formula & symmetry & system & functional & remark & ionization energy [eV] \\
\hline
Bi2Sb2TeSe5 & - & atomically thin sheet & DFT (r2SCAN) & doubtful & 5.8 \\
RhTeBr & - & S substituting for Br in a sheet, 1 of 12 replaced & DFT (r2SCAN) & doubtful & 5.6 \\
Tl3Cd2I7 & Pbam & (010) surface, 14.7 Å film & DFT (LDA) & - & 5.8 \\
tetragonal ordered AgCl0.5Br0.5(110) slab & I-42d & 6.4 Å thick film & hybrid DFT (HSE06) & - & 7.3 \\